Simulation summary

According to transition-state theory on optB88-vdW//r2SCAN+rVV10, the reaction [C2H3O2]* + CoCp(CO)2 → [C2H3O2]Co(C5H5)(CO)* + CO (CoCp(CO)2 = dicarbonyl(cyclopentadienyl)cobalt) at a full inhibitor layer of acetic acid (bound by AcOH + OH* → C2H3O2* + H2O; 0.7 per nm²) on methylated amorphous SiO2 (a model of SiOCH), with 2.8 Si-CH3 and 1.4 OH per nm² (1.45 nm² cell, gas at 10 Pa) (remark: not checked against measurements; one patch of a glass that a learned potential made; the slab may have a lower form; with estimated vibrations) has a lg(r_net / s⁻¹) per site, competing pathways excluded, T = 150 °C of -16.7, a lg(r_net / s⁻¹) per site, competing pathways excluded, T = 250 °C of -13.7 and a lg(r_net / s⁻¹) per site, competing pathways excluded, T = 350 °C of -11.6. According to transition-state theory on rev-vdW-DF2//r2SCAN+rVV10, the reaction C7H18NO3Si* + H* → C7H19NO3Si at a full inhibitor layer of (3-aminopropyl)triethoxysilane (bound by APTES + H* → SiC7H18NO2* + C2H6O; 1.7 per nm²) on amorphous HfO₂ surface bearing 6.7 OH groups per nm² (surface cell area 1.19 nm²) (remark: r2SCAN+rVV10 missed its lab check on layers' densities and losses; one patch of a glass that a learned potential made; the loss may only thin the layer; the reference surface relaxed to a lower form) has a lg(r_net / s⁻¹) per site, competing pathways excluded, T = 150 °C of -18.3, a lg(r_net / s⁻¹) per site, competing pathways excluded, T = 250 °C of -10.4, a lg(r_net / s⁻¹) per site, competing pathways excluded, T = 350 °C of -5.1 and a lg(r_net / s⁻¹) per site, competing pathways excluded, T = 450 °C of -1.3. At the transition-state theory on rev-vdW-DF2//r2SCAN+rVV10 level, the reaction RuO4 → RuO3* + O* at a full inhibitor layer of isopropanol (bound by iPrOH → C3H7O* + ½ H2; 3.4 per nm²), less one molecule per cell, on Cu(111) (clean surface) (A = 1.48 nm², P = 10 Pa) (remark: not checked against measurements; its electronic state is in doubt; the product can fall back, so it assumes a further step that takes 1 s; with estimated vibrations) shows a lg(r_net / s⁻¹) per site, competing pathways excluded, T = 150 °C of -3.6, a lg(r_net / s⁻¹) per site, competing pathways excluded, T = 250 °C of -2.8 and a lg(r_net / s⁻¹) per site, competing pathways excluded, T = 350 °C of -2.2. According to transition-state theory on optB88-vdW//r2SCAN+rVV10, the reaction Ru(tmm)(CO)3 → C7H5O3Ru* + H* (by C-H scission; Ru(tmm)(CO)3 = tricarbonyl(trimethylenemethane)ruthenium) at a full inhibitor layer of 1,2-ethanedithiol (bound by ethanedithiol → C2H5S2* + ½ H2; 3.2 per nm²) on Ru(0001) (clean surface) (A = 1.57 nm², P = 10 Pa) (remark: not checked against measurements; assumes that the H is carried off; with estimated vibrations) has a lg(r_net / s⁻¹) per site, competing pathways excluded, T = 150 °C of -8.1, a lg(r_net / s⁻¹) per site, competing pathways excluded, T = 250 °C of -6.8 and a lg(r_net / s⁻¹) per site, competing pathways excluded, T = 350 °C of -5.9. At the transition-state theory on optB88-vdW//r2SCAN+rVV10 level, the reaction Ru(tmm)(CO)3 → C7H5O3Ru* + H* (by C-H scission; Ru(tmm)(CO)3 = tricarbonyl(trimethylenemethane)ruthenium) at a full inhibitor layer of pyridine (bound by pyridine → C5H4N* + ½ H2; 4.7 per nm²), less one molecule per cell, on bare W(110) (1.48 nm² cell, gas at 10 Pa) (remark: not checked against measurements; assumes that the H is carried off; the inhibitors move aside, over an unknown barrier; the top may be a constrained point on the way into the layer; with estimated vibrations) shows a lg(r_net / s⁻¹) per site, competing pathways excluded, T = 150 °C of -1.0, a lg(r_net / s⁻¹) per site, competing pathways excluded, T = 250 °C of -1.4 and a lg(r_net / s⁻¹) per site, competing pathways excluded, T = 350 °C of -1.7. According to transition-state theory on optB88-vdW//r2SCAN+rVV10, the reaction RuCpEt(CO)2 → Ru(C5H5)Et(CO)* + CO* (RuCpEt(CO)2 = dicarbonyl(cyclopentadienyl)(ethyl)ruthenium) at a full inhibitor layer of acetylacetone (enol) (bound by Hacac → C5H7O2* + ½ H2; 3.4 per nm²), less one molecule per cell, on clean TiN(100) surface (A = 1.78 nm², P = 10 Pa) (remark: not checked against measurements; an unconfirmed saddle; its electronic state is in doubt; the product can fall back, so it assumes a further step that takes 1 s; with estimated vibrations) has a lg(r_net / s⁻¹) per site, competing pathways excluded, T = 150 °C of -24.4, a lg(r_net / s⁻¹) per site, competing pathways excluded, T = 250 °C of -22.9 and a lg(r_net / s⁻¹) per site, competing pathways excluded, T = 350 °C of -21.8. According to transition-state theory on optB88-vdW//r2SCAN+rVV10, the reaction N-H* + HfCp(NMe2)3 → N-Hf(C5H5)(NMe2)2* + HNMe2 (HfCp(NMe2)3 = (cyclopentadienyl)tris(dimethylamido)hafnium) on β-phase Si₃N₄ (0001) facet with areal densities [Cl] = 6.0 nm⁻² and [NH] = 6.0 nm⁻² (A = 1.50 nm², P = 10 Pa) (remark: r2SCAN+rVV10 missed its lab check on sticking probabilities; a higher saddle may lie on the way; an unconfirmed saddle; an upper limit; the final products' energy is unknown; the product isn't quite the equation's; with estimated vibrations) has a lg(r_net / s⁻¹) per site, competing pathways excluded, T = 150 °C of -37.9, a lg(r_net / s⁻¹) per site, competing pathways excluded, T = 250 °C of -31.9, a lg(r_net / s⁻¹) per site, competing pathways excluded, T = 350 °C of -27.8 and a lg(r_net / s⁻¹) per site, competing pathways excluded, T = 450 °C of -24.8. According to transition-state theory on r2SCAN+rVV10, the reaction Si3H8 → SiH(SiH3)2* + H* (with one of the surface's OH pulled off it and onto the Si in the product's settled form, so that the unit has no bond to the surface) on amorphous Al2O3 with 7.2 OH per nm² (1.11 nm² cell, gas at 10 Pa) (remark: this method missed its lab check on sticking probabilities; a higher saddle may lie on the way; a product has no bond to the surface, and might desorb; includes a surface proton's move; one patch of a glass that a learned potential made; the product can fall back, so it assumes a further step that takes 1 s; the slab has a lower form; with estimated vibrations) has a lg(r_net / s⁻¹) per site, competing pathways excluded, T = 150 °C of -12.7, a lg(r_net / s⁻¹) per site, competing pathways excluded, T = 250 °C of -13.1, a lg(r_net / s⁻¹) per site, competing pathways excluded, T = 350 °C of -13.4 and a lg(r_net / s⁻¹) per site, competing pathways excluded, T = 450 °C of -13.6. At the transition-state theory on optB88-vdW//r2SCAN+rVV10 level, the reaction O-H* + Hf(NMe2)4 → O-Hf(NMe2)3* + HNMe2 (Hf(NMe2)4 = tetrakis(dimethylamido)hafnium) at a full inhibitor layer of aniline (bound by aniline + OH* → C6H6N* + H2O; 3.3 per nm²) on hexagonal La₂O₃(0001) surface with a hydroxyl density of 10.0 OH/nm² (A = 1.20 nm², P = 10 Pa) (remark: not checked against measurements; a higher saddle may lie on the way; a product has no bond to the surface, and might desorb; a surface atom is drawn up, over an unknown barrier; an unconfirmed saddle; the separated products may be too high; the slab has a lower form; the surface has many forms, and lower ones may exist; with estimated vibrations) shows a lg(r_net / s⁻¹) per site, competing pathways excluded, T = 150 °C of -21.3, a lg(r_net / s⁻¹) per site, competing pathways excluded, T = 250 °C of -18.5 and a lg(r_net / s⁻¹) per site, competing pathways excluded, T = 350 °C of -16.8. According to transition-state theory on r2SCAN+rVV10, the reaction C8H17S* → C8H16 + SH* at a full inhibitor layer of 1-octanethiol (bound by OctSH → C8H17S* + ½ H2; 5.9 per nm²) on bare Mo(110) (1.54 nm² cell) (remark: this method missed its lab check on layers' densities and losses; a higher saddle may lie on the way; with estimated vibrations) has a lg(r_net / s⁻¹) per site, competing pathways excluded, T = 150 °C of -10.1, a lg(r_net / s⁻¹) per site, competing pathways excluded, T = 250 °C of -5.6, a lg(r_net / s⁻¹) per site, competing pathways excluded, T = 350 °C of -2.5 and a lg(r_net / s⁻¹) per site, competing pathways excluded, T = 450 °C of -0.3. According to transition-state theory on HSE06-D3(BJ)//r2SCAN+rVV10, the reaction MoOF3* + H2 → MoHF3(OH)* on amorphous MoO₃ (OH coverage 4.1 nm⁻²) as native molybdenum oxide, functionalized via O-H* + MoOF₄ → O-MoOF₃* + HF (A = 1.46 nm², P = 10 Pa) (remark: not checked against measurements; from a constrained structure, not a true saddle; one patch of a glass that a learned potential made; the precursor's own reaction is doubtful; the product can fall back, so it assumes a further step that takes 1 s; with estimated vibrations) has a lg(r_net / s⁻¹) per site, competing pathways excluded, T = 150 °C of -23.3, a lg(r_net / s⁻¹) per site, competing pathways excluded, T = 250 °C of -20.7, a lg(r_net / s⁻¹) per site, competing pathways excluded, T = 350 °C of -19.0 and a lg(r_net / s⁻¹) per site, competing pathways excluded, T = 450 °C of -17.8. According to transition-state theory on optB88-vdW//r2SCAN+rVV10, the reaction Ru(tmm)(CO)3 → C7H5O3Ru* + H* (by C-H scission; Ru(tmm)(CO)3 = tricarbonyl(trimethylenemethane)ruthenium) at a full inhibitor layer of aniline (bound by aniline → C6H6N* + ½ H2; 3.0 per nm²) on Rh(111) (clean surface) (A = 0.99 nm², P = 10 Pa) (remark: not checked against measurements; assumes that the H is carried off; its electronic state is in doubt; r2SCAN+rVV10's magnetism here may be an artefact; with estimated vibrations) has a lg(r_net / s⁻¹) per site, competing pathways excluded, T = 150 °C of -15.3, a lg(r_net / s⁻¹) per site, competing pathways excluded, T = 250 °C of -12.9 and a lg(r_net / s⁻¹) per site, competing pathways excluded, T = 350 °C of -11.1.